Formula  Symmetry  Method  Formation energy [eV per atom]
ordered TlTe0.5S1.5  Pnma  r2SCAN+rVV10  -0.28